According to transition-state theory on optB88-vdW//r2SCAN+rVV10, the reaction HfCp(NMe2)3 → Hf(C5H5)(NMe2)2* + NMe2* (HfCp(NMe2)3 = (cyclopentadienyl)tris(dimethylamido)hafnium) on amorphous HfO2 slab terminated by 6.7 F per nm² (at a gas pressure of 10 Pa, in a 1.19 nm² simulation cell) (remark: r2SCAN+rVV10 missed its lab check on sticking probabilities; a higher saddle may lie on the way; no saddle was found; one patch of a glass that a learned potential made; the product can fall back, so it assumes a further step that takes 1 s; the slab has a lower form) has a base-10 logarithm of the per-site net rate in s⁻¹ at 150 °C, assuming no competing reactions of 4.1, a base-10 logarithm of the per-site net rate in s⁻¹ at 250 °C, assuming no competing reactions of 4.0, a base-10 logarithm of the per-site net rate in s⁻¹ at 350 °C, assuming no competing reactions of 1.6 and a base-10 logarithm of the per-site net rate in s⁻¹ at 450 °C, assuming no competing reactions of -1.0.
According to r2SCAN+rVV10, the reaction Hf(OiPr)4 → C12H27HfO4* + H* (by C-H scission; Hf(OiPr)4 = tetraisopropoxohafnium) at a full inhibitor layer of acetic acid (bound by AcOH → C2H3O2* + ½ H2; 6.7 per nm²) on Cu(111) (clean surface) (supercell area of 1.48 nm²) (remark: the inhibitors move aside, over an unknown barrier) has a reacting C-H distance at the transition state of 1.94 Å, a reacting H-Cu distance at the transition state of 2.00 Å and a reacting C-Cu distance at the transition state of 3.54 Å.
At the transition-state theory on rev-vdW-DF2//r2SCAN+rVV10 level, the reaction Mo(CO)6 → Mo(CO)5* + CO* at a full inhibitor layer of 1,3-dimethylimidazol-2-ylidene (bound by IMe → C5H7N2* + ½ H2; 3.4 per nm²) on bare TiN(100) slab (at a gas pressure of 10 Pa, in a 1.78 nm² simulation cell) (remark: not checked against measurements; a product has no bond to the surface, and might desorb; an unconfirmed saddle; its electronic state is in doubt; the adsorbed precursor is ionized, so this holds only at about one per cell; the product can fall back, so it assumes a further step that takes 1 s; with estimated vibrations) shows a base-10 logarithm of the per-site net rate in s⁻¹ at 150 °C, assuming no competing reactions of -9.6, a base-10 logarithm of the per-site net rate in s⁻¹ at 250 °C, assuming no competing reactions of -10.8 and a base-10 logarithm of the per-site net rate in s⁻¹ at 350 °C, assuming no competing reactions of -11.6.
According to RPBE//r2SCAN+rVV10, the reaction Ru(dmbd)(CO)3 → C9H9O3Ru* + H* (by C-H scission; Ru(dmbd)(CO)3 = tricarbonyl(2,3-dimethylbutadiene)ruthenium) on NiSi(010) (bare, space group Pnma, shortest axis b) (supercell area of 1.13 nm²) (remark: not checked against measurements; the slab has a lower form) has a ΔEr for forming the adsorbed products from the non-interacting reactants, with the surface annealed of 0.72 eV.
At the r2SCAN+rVV10 level, the reaction C3H4F3S* → C3H4F3* + S* at a full inhibitor layer of CF3C2H4SH (bound by CF3C2H4SH → C3H4SF3* + ½ H2; 6.1 per nm²) on W(110) (clean surface) (supercell area of 1.48 nm²) (remark: this method missed its lab check on layers' densities and losses; the top and products are at different molecules of the layer) shows an activation barrier of 0.50 eV.
According to ωB97M-V//r2SCAN+rVV10, the reaction [C6H12BO2]* + Ru(tmm)(CO)3 → [C6H12BO2]Ru(tmm)(CO)2* + CO (Ru(tmm)(CO)3 = tricarbonyl(trimethylenemethane)ruthenium) at a full inhibitor layer of pinacolborane (bound by HBpin + H* → BC6H12O2* + H2; 1.7 per nm²) on amorphous Si3N4 with 4.3 NH2 and 4.3 NH per nm² (1.16 nm² cell) (remark: not checked against measurements; its edge-sharing tetrahedra may be unusually reactive; one patch of a glass that a learned potential made; the slab has a lower form) has an ETS − E(separated reactants) of 1.23 eV, an activation energy Ea referenced to the adsorbed state of 1.87 eV, an energy of the adsorbed products relative to the separated reactants of 0.83 eV and a reaction energy between isolated reactants and isolated products of 0.84 eV.
At the transition-state theory on HSE06-D3(BJ)//r2SCAN+rVV10 level, bis(cyclopentadienyl)ruthenium adsorbed on Si(110) at 1 ML H coverage (one H on every top-layer Si) (at a gas pressure of 10 Pa, in a 1.25 nm² simulation cell) (remark: not checked against measurements) shows a log10 θeq of the intact molecule at 250 °C, neglecting reactions of -7.9.
At the r2SCAN+rVV10 level, butanethiol adsorbed on bare cubic-phase TaN(100) with a distortion (supercell area of 1.54 nm²) (remark: not checked against measurements; a structure isn't fully relaxed; the ideal slab's distortion is peculiar to this cell) shows an energy of molecular adsorption, with negative values meaning bound of -1.38 eV.
According to transition-state theory on HSE06-D3(BJ)//r2SCAN+rVV10, the reaction Cl* + MoOCl4 → MoOCl5* (bound by one of its O in the place of that Cl) on α-cristobalite SiO2(101) slab terminated with chlorine at 4.9 atoms/nm² (at a gas pressure of 10 Pa, in a 1.63 nm² simulation cell) (remark: r2SCAN+rVV10 missed its lab check on sticking probabilities; the product can fall back, so it assumes a further step that takes 1 s; with estimated vibrations) has a base-10 logarithm of the per-site net rate in s⁻¹ at 150 °C, assuming no competing reactions of -13.6, a base-10 logarithm of the per-site net rate in s⁻¹ at 250 °C, assuming no competing reactions of -13.5, a base-10 logarithm of the per-site net rate in s⁻¹ at 350 °C, assuming no competing reactions of -13.5 and a base-10 logarithm of the per-site net rate in s⁻¹ at 450 °C, assuming no competing reactions of -13.5.
According to optB88-vdW//r2SCAN+rVV10, the reaction CoCp2 → C10H9Co* + H* (by C-H scission; CoCp2 = bis(cyclopentadienyl)cobalt) at a full inhibitor layer of acetic acid (bound by AcOH → C2H3O2* + ½ H2; 7.6 per nm²) on bare Ru(0001) (1.57 nm² cell) (remark: not checked against measurements; from a constrained structure, not a true saddle; the inhibitors move aside, over an unknown barrier) has an ETS − E(separated reactants) of 5.18 eV, an activation energy Ea referenced to the adsorbed state of 5.63 eV and a change in transition-state energy due to the inhibitor (inhibited − uninhibited, most favorable site on each) of 6.47 eV.
At the transition-state theory on HSE06-D3(BJ)//r2SCAN+rVV10 level, tricarbonyl(trimethylenemethane)ruthenium adsorbed on a full inhibitor layer of (dimethylamino)trimethylsilane (bound by SiMe3(NMe2) → SiMe3(NMe2)*; 0.9 per nm²) on amorphous Al2O3 slab terminated by 7.2 F per nm² (supercell area of 1.11 nm²) (remark: not checked against measurements; one patch of a glass that a learned potential made; the slab has a lower form; with estimated vibrations) shows a molecular desorption activation energy from the local Arrhenius slope at 250 °C of 0.80 eV, a log10[k_des,mol (s⁻¹)] at 150 °C of 8.0, a log10[k_des,mol (s⁻¹)] at 250 °C of 9.9 and a log10[k_des,mol (s⁻¹)] at 350 °C of 11.1.
At the transition-state theory on HSE06-D3(BJ)//r2SCAN+rVV10 level, the reaction [C6H5N]H* + Zr(NMe2)4 → [C6H5N]Zr(NMe2)3* + HNMe2 (Zr(NMe2)4 = tetrakis(dimethylamido)zirconium) at a full inhibitor layer of aniline (bound by aniline + OH* → C6H6N* + H2O; 2.3 per nm²), less one molecule per cell, on hydroxylated monoclinic ZrO2(-111) with 4.5 bridging OH nm⁻² (at a gas pressure of 10 Pa, in a 1.33 nm² simulation cell) (remark: not checked against measurements; with estimated vibrations) shows a base-10 logarithm of the per-site net rate in s⁻¹ at 150 °C, assuming no competing reactions of -1.6, a base-10 logarithm of the per-site net rate in s⁻¹ at 250 °C, assuming no competing reactions of 1.0 and a base-10 logarithm of the per-site net rate in s⁻¹ at 350 °C, assuming no competing reactions of -0.1.
At the transition-state theory on rev-vdW-DF2//r2SCAN+rVV10 level, the reaction Hf(NMe2)4 → C8H23HfN4* + H* (by C-H scission; Hf(NMe2)4 = tetrakis(dimethylamido)hafnium) at a full inhibitor layer of butanal (bound by butanal → C4H7O* + ½ H2; 6.1 per nm²), less one molecule per cell, on Co(0001) (clean surface) (at a gas pressure of 10 Pa, in a 1.47 nm² simulation cell) (remark: not checked against measurements; a product has no bond to the surface, and might desorb; an unconfirmed saddle; the inhibitors move aside, over an unknown barrier; the reference layer relaxed to a lower form; with estimated vibrations) shows a log10 of the back-reaction rate constant in s⁻¹ at 250 °C of 4.9.
According to transition-state theory on r2SCAN+rVV10, the reaction Mo(NMe2)3* + H2 → MoH(NMe2)2* + HNMe2 on AlN(0001), with NH2 on three in four of the top Al atoms and NH3 on the rest, carrying the product of N-H* + Mo(NMe2)4 → N-Mo(NMe2)3* + HNMe2 (at a gas pressure of 10 Pa, in a 1.00 nm² simulation cell) (remark: not checked against measurements; the polar slab has an unscreened field; the precursor's own reaction is doubtful; the reference surface relaxed to a lower form) has an Arrhenius activation energy for reaction from the adsorbed state (250 °C) of 1.23 eV, a log10 of the attempt frequency for reaction from the adsorbed state in s⁻¹ at 250 °C of 9.9, a log10 of the forward rate constant from the adsorbed state (s⁻¹) at 250 °C of -1.9, a log10 of the back-reaction rate constant in s⁻¹ at 250 °C of 8.6 and a log10 of the reactive sticking probability at 250 °C of -14.4.
At the optB88-vdW//r2SCAN+rVV10 level, the reaction Ru(acac)2(CO)2 → Ru(acac)(CO)2* + acac* (Ru(acac)2(CO)2 = bis(acetylacetonato)dicarbonylruthenium) on Mo(110) (clean surface) (supercell area of 1.54 nm²) (remark: r2SCAN+rVV10 missed its lab check on barriers; a higher saddle may lie on the way; a lower path may exist; a structure isn't fully relaxed; an unconfirmed saddle; the adsorbed molecule has a nearly broken bond; the saddle may be that of another motion) shows an activation energy Ea referenced to the adsorbed state of 0.09 eV.